Calculated properties

At the optB88-vdW on rev-vdW-DF2 geometries level, an ordered monolayer of the alcohol C4H10O (R-OH → RO* + ½ H2, R = butyl) on bare Cu(100) (4.51 molecules per nm², 2 per cell) (remark: this kind of calculation missed its lab check; such changes were mostly too negative; noisy by about 0.05 eV) shows a work-function modification Δϕ due to the coating of -1.14 eV.
According to rev-vdW-DF2, an ordered monolayer of the carboxylic acid C12H25NO2 (R-COOH → RCOO* + H*, R = 11-aminoundecyl, H* on a surface anion) on unmodified GaN (101̄0) surface (grafting density 3.04 molecules/nm², 1 per simulation cell) (remark: this kind of calculation missed its lab check; such changes were mostly too negative) has a coating-induced work function change Δφ from the vacuum level shift under flat-band conditions of -1.47 eV.
At the rev-vdW-DF2 level, an ordered monolayer of the aminosilane C22H49NSi (O-H* + R-SiMe2(NMe2) → O-SiMe2R* + HNMe2, R = octadecyl) on hydroxylated monoclinic HfO₂(001) at a bridging-OH density of 7.6 nm⁻² (grafting density 2.53 molecules/nm², 2 per simulation cell) (remark: this kind of calculation missed its lab check; such changes were mostly too negative) shows a coating-induced work function change Δφ from the vacuum level shift under flat-band conditions of -0.34 eV.
At the optB88-vdW on rev-vdW-DF2 geometries level, an ordered monolayer of the phosphonic acid C12H11O3P (R-PO(OH)2 → RPO3H* + ½ H2, R = biphenyl-4-yl) on bare Ag(111) (3.97 molecules per nm², 2 per cell) (remark: this kind of calculation missed its lab check; such changes were mostly too negative; noisy by about 0.05 eV) shows a work-function modification Δϕ due to the coating of -0.63 eV.
According to rev-vdW-DF2, an ordered monolayer of the thiol C6H6S (R-SH → RS* + H*, R = phenyl, H* on a surface anion) on unmodified RuO₂ (110) surface (grafting density 2.55 molecules/nm², 1 per simulation cell) (remark: this kind of calculation missed its lab check; r2SCAN+rVV10's magnetism here may be an artefact; such changes were mostly too negative; without spin, though the layer may be magnetic) has a work-function modification Δϕ due to the coating of -1.19 eV.
According to BEEF-vdW on rev-vdW-DF2 geometries, an ordered monolayer of the alkyne C6H10 (R-C≡CH → RCC* + ½ H2, R = butyl) on bare Pt(111) (4.28 molecules per nm², 2 per cell) (remark: this kind of calculation missed its lab check; such changes were mostly too negative; includes a rearrangement of the surface) has a work-function modification Δϕ due to the coating of -2.05 eV.
At the optB88-vdW on rev-vdW-DF2 geometries level, an ordered monolayer of the phosphonic acid C12H11O3P (R-PO(OH)2 → RPO3H* + ½ H2, R = biphenyl-4-yl) on unmodified RuAl (110) surface (grafting density 3.19 molecules/nm², 2 per simulation cell) (remark: this kind of calculation missed its lab check; r2SCAN+rVV10's magnetism here may be an artefact; such changes were mostly too negative; noisy by about 0.05 eV) shows a work-function modification Δϕ due to the coating of -1.65 eV.
At the BEEF-vdW on rev-vdW-DF2 geometries level, an ordered monolayer of the carboxylic acid C12H22O2 (R-COOH → RCOO* + H*, R = undec-10-enyl, H* on a surface anion) on uncoated rutile-phase TiO₂(110) (grafting density 5.23 molecules/nm², 2 per simulation cell) (remark: this kind of calculation missed its lab check; sensitive to the slab's thickness; such changes were mostly too negative; not every molecule is bonded to the surface; protons moved, so the layer isn't quite the equation's product) shows a coating-induced work function change Δφ from the vacuum level shift under flat-band conditions of -1.48 eV.
According to BEEF-vdW on rev-vdW-DF2 geometries, an ordered monolayer of the sulfonic acid C6H6O3S (R-SO3H → RSO3* + ½ H2, R = phenyl) on bare (111)-oriented gold surface (grafting density 4.58 molecules/nm², 2 per simulation cell) (remark: this kind of calculation missed its lab check; such changes were mostly too negative; without the herringbone reconstruction) has a work-function modification Δϕ due to the coating of -1.39 eV.
According to BEEF-vdW on rev-vdW-DF2 geometries, an ordered monolayer of the thiol C10H5F17S (R-SH → RS* + ½ H2, R = 1H,1H,2H,2H-perfluorodecyl) on bare (111)-oriented nickel surface (grafting density 2.4 molecules/nm², 1 per simulation cell) (remark: this kind of calculation missed its lab check; such changes were mostly too negative) has a work-function modification Δϕ due to the coating of -0.18 eV.
According to rev-vdW-DF2, an ordered monolayer of the carboxylic acid C12H24O2 (R-COOH → RCOO* + H*, R = undecyl, H* on a surface anion) on pristine (0001) face of the α polymorph of Al₂O₃ (grafting density 2.56 molecules/nm², 1 per simulation cell) (remark: this kind of calculation missed its lab check; such changes were mostly too negative) has a coating-induced work function change Δφ from the vacuum level shift under flat-band conditions of -0.89 eV.
At the rev-vdW-DF2 level, an ordered monolayer of the amine C4H11N (R-NH2 → RNH2*, R = butyl) on bare (111)-oriented aluminum surface (grafting density 4.84 molecules/nm², 1 per simulation cell) (remark: this kind of calculation missed its lab check; such changes were mostly too negative; a thicker slab binds a little more weakly; its size may be too small, as electrons can leak through the layer) shows a work-function modification Δϕ due to the coating of -2.66 eV.
According to optB88-vdW on rev-vdW-DF2 geometries, an ordered monolayer of the phosphonic acid C11H26NO3P (R-PO(OH)2 → RPO3H* + ½ H2, R = 11-aminoundecyl) on bare (111)-oriented iridium surface (grafting density 5.24 molecules/nm², 1 per simulation cell) (remark: this kind of calculation missed its lab check; such changes were mostly too negative; noisy by about 0.05 eV) has a work-function modification Δϕ due to the coating of -2.98 eV.
According to BEEF-vdW on rev-vdW-DF2 geometries, an ordered monolayer of the alkyne C20H38 (Ge-H* + R-C≡CH → Ge-CH=CHR*, R = octadecyl) on H-passivated Ge(111) surface with one H per top-layer Ge (grafting density 4.81 molecules/nm², 2 per simulation cell) (remark: this kind of calculation missed its lab check; such changes were mostly too negative) has a coating-induced work function change Δφ from the vacuum level shift under flat-band conditions of -1.09 eV.
According to rev-vdW-DF2, an ordered monolayer of the carboxylic acid C11H5F17O2 (R-COOH → RCOO* + H*, R = 1H,1H,2H,2H-perfluorodecyl, H* on a surface anion) on bare monoclinic ZrO2(001) (1.86 molecules per nm², 1 per cell) (remark: this kind of calculation missed its lab check; such changes were mostly too negative; the surface may rebuild to a lower form; includes a rearrangement of the surface) has a coating-induced work function change Δφ from the vacuum level shift under flat-band conditions of -0.50 eV.
According to optB88-vdW on rev-vdW-DF2 geometries, an ordered monolayer of the sulfonic acid C12H26O3S (R-SO3H → RSO3* + H*, R = dodecyl, H* on a surface anion) on uncoated rutile-phase GeO₂(110) (grafting density 4.2 molecules/nm², 3 per simulation cell) (remark: this kind of calculation missed its lab check; sensitive to the slab's thickness; such changes were mostly too negative; not every molecule is bonded to the surface) has a coating-induced work function change Δφ from the vacuum level shift under flat-band conditions of -1.19 eV.